Simulation summary

rock-salt HfC (space group Fm-3m), (001) surface, 16.3 Å film; DFT-LDA (remark: doubtful: it includes the strain energy of another functional's geometry); surface energy γ 2.22 J m⁻²; vs experiment: HfC (phase not stated): mean surface energy = 1.825 J/m² (1773 K, multiphase equilibrium)
LaYO3 (space group C2/m), (010) surface, 7.6 Å film; GGA-PBEsol; surface energy γ 1.18 J m⁻²
monoclinic Sn₂Pb₃S₅(010) surface (space group C2/m), 5.8 Å thick film; GGA-PBEsol; surface energy γ 0.13 J m⁻²
tetragonal LaNi₂B₂C (lanthanum nickel borocarbide) (space group I4/mmm), (100) surface plane, 5.7 Å thick film; GGA-PBE; surface energy γ 1.70 J m⁻²
LaLuCO (space group R3m), (11-20) surface, 3.6 Å film; GGA-PBEsol; surface energy γ 1.12 J m⁻²
orthorhombic molybdenum hemicarbide(010) surface, 12.1 Å thick film; DFT-LDA; surface energy γ 3.59 J m⁻²
monoclinic MoWGe₂Si₂(110) surface (space group C2/m), 12.0 Å thick film; PET-OMat-S (machine-learned potential); surface energy γ 1.69 J m⁻²
body-centered tetragonal indium metal(001) surface, 9.1 Å thick film; PET-OMat-S (machine-learned potential); surface energy γ 0.37 J m⁻²; vs experiment: In (I4/mmm): mean surface energy = 0.63 J/m² (generally measured just below the melting point)
orthorhombic RuLi₂Sb₂(010) surface (space group Cmcm), 21.0 Å thick film; DFT-LDA; surface energy γ 0.25 J m⁻²
MgCdTe2 (space group P3m1), (11-20) surface, 7.0 Å film; DFT-LDA (remark: doubtful: it includes the strain energy of another functional's geometry); surface energy γ 0.41 J m⁻²
Cu3Sn (space group P63/mmc), (0001) surface, 4.3 Å film; LDA (VWN) (remark: doubtful: it includes the strain energy of another functional's geometry); surface energy γ 1.35 J m⁻²
rhombohedral FeRuZr₂Se₂(11-20) surface (space group R3m), 4.2 Å thick film; GGA-PBE (remark: doubtful); surface energy γ 1.26 J m⁻²
orthorhombic TiZrSi₄(010) surface (space group Amm2), 5.4 Å thick film; r²SCAN; surface energy γ 2.12 J m⁻²
orthorhombic Ni₂GeSi(110) surface (space group Pmm2), 6.8 Å thick film; MACE-MPA-0 (machine-learned potential); surface energy γ 0.83 J m⁻²
ZnSnSb2 (space group R3m), (11-20) surface, 8.9 Å film; GGA-PBEsol; surface energy γ 0.52 J m⁻²
orthorhombic NiSi (nickel monosilicide) (space group Pmmn), (110) surface plane, 8.9 Å thick film; PW91 (remark: doubtful: it includes the strain energy of another functional's geometry); surface energy γ 0.87 J m⁻²
TiVO4 (space group P-421m), (100) surface, 9.1 Å film; r²SCAN (remark: doubtful: it includes the strain energy of another functional's geometry); surface energy γ 0.68 J m⁻²
rhombohedral ScInO₃(11-20) surface (space group R3c), 10.8 Å thick film; GGA-PBEsol; surface energy γ 1.42 J m⁻²
K (space group Im-3m), (110) surface, 18.7 Å film; r²SCAN (remark: doubtful: it includes the strain energy of another functional's geometry); surface energy γ 0.11 J m⁻²; vs experiment: K (bcc, Im-3m): mean surface energy = 0.149 J/m²
orthorhombic Al₃GaInAs₅(100) surface (space group Imm2), 8.1 Å thick film; GGA-PBEsol; surface energy γ 0.71 J m⁻²
MnP-type PdSi (space group Pnma), (010) surface, 6.8 Å film; GGA-PBEsol; surface energy γ 1.58 J m⁻²
Ni2InSb (space group Pmn21), (100) surface, 7.7 Å film; DFT-LDA (remark: doubtful: it includes the strain energy of another functional's geometry); surface energy γ 1.38 J m⁻²
rhombohedral Cd₂SeTe(11-20) surface (space group R3m), 4.5 Å thick film; GGA-PBE (remark: doubtful: it includes the strain energy of another functional's geometry); surface energy γ 0.16 J m⁻²
monoclinic MoNbAs₄(100) surface (space group C2/m), 4.2 Å thick film; GGA-PBEsol (remark: doubtful: it includes the strain energy of another functional's geometry); surface energy γ 0.78 J m⁻²
h-BN-type magnesium monoxide(11-20) surface, 8.8 Å thick film; GGA-PBEsol (remark: doubtful: it includes the strain energy of another functional's geometry); surface energy γ 1.25 J m⁻²; vs experiment: MgO (Fm-3m): mean surface energy = 1.04 J/m² (powder, heat of solution)
O3-NaTiO2 (space group R-3m), (11-20) surface, 9.0 Å film; GGA-PBE; surface energy γ 0.98 J m⁻²
tetragonal Sn₂Cu₂La(100) surface (space group P4/nmm), 4.5 Å thick film; PET-OMat-S (machine-learned potential); surface energy γ 0.85 J m⁻²
B2 OsTi(110) surface (space group Pm-3m), 13.0 Å thick film; GGA-PBEsol; surface energy γ 3.20 J m⁻²
C40 tantalum disilicide(0001) surface (space group P6₂22), 6.6 Å thick film; GGA-PBE; surface energy γ 2.34 J m⁻²
rhombohedral Sc₂O₃ (scandium sesquioxide) (space group R-3c), (0001) surface plane, 4.8 Å thick film; GGA-PBE; surface energy γ 1.39 J m⁻²
hexagonal ZrN (zirconium(III) nitride) (space group P6₃/mmc), (10-10) surface plane, 11.0 Å thick film; GGA-PBEsol; surface energy γ 2.37 J m⁻²
monoclinic BiSbSeTe₂(010) surface (space group Cm), 6.4 Å thick film; PET-OMat-S (machine-learned potential); surface energy γ 0.26 J m⁻²